First-principles data

crystal	space group	functional	span between the two doping limits [eV]
GaMg2CuS4	I-42m	derived from HSE06, and from the study of doping limits (r²SCAN+rVV10, against HSE06's band edges)	1.31
pyrochlore Sn2Tb2O7	-	derived from HSE06, and from the study of doping limits (r²SCAN, against HSE06's band edges)	3.19
Sr3As2O8	R-3m	derived from HSE06, and from the study of doping limits (r²SCAN+rVV10, against HSE06's band edges)	3.42
Ag2CdSiTe3S	Cm	derived from HSE06, and from the study of doping limits (r²SCAN, against HSE06's band edges)	0.45
pseudocubic Si3P4	P-43m	derived from HSE06, and from the study of doping limits (r²SCAN+rVV10, against HSE06's band edges)	2.43
Cd8Te7S	F-43m	derived from HSE06, and from the study of doping limits (r²SCAN, against HSE06's band edges)	2.12
BaAs2S4	P21/c	derived from HSE06, and from the study of doping limits (r²SCAN+rVV10, against HSE06's band edges)	0.81
Nd3NSe3	Pnma	derived from HSE06, and from the study of doping limits (r²SCAN, against HSE06's band edges)	1.83
AlInCu2Se3S	P1	derived from HSE06, and from the study of doping limits (r²SCAN, against HSE06's band edges)	1.35
InSbS4	P2/m	derived from HSE06, and from the study of doping limits (r²SCAN+rVV10, against HSE06's band edges)	0.78
PdSr4O6	R-3c	derived from HSE06, and from the study of doping limits (r²SCAN, against HSE06's band edges)	2.06
chalcopyrite SnBeP2	-	derived from HSE06, and from the study of doping limits (r²SCAN, against HSE06's band edges)	1.74
Al2BaTe4	P4/nbm	derived from HSE06, and from the study of doping limits (r²SCAN, against HSE06's band edges)	2.28
GaCuTeS	I212121	derived from HSE06, and from the study of doping limits (r²SCAN, against HSE06's band edges)	1.02
ZrOTe	P4/nmm	derived from HSE06, and from the study of doping limits (r²SCAN+rVV10, against HSE06's band edges)	2.22
SnCdAg2TeSe3	Cm	derived from HSE06, and from the study of doping limits (r²SCAN+rVV10, against HSE06's band edges)	0.60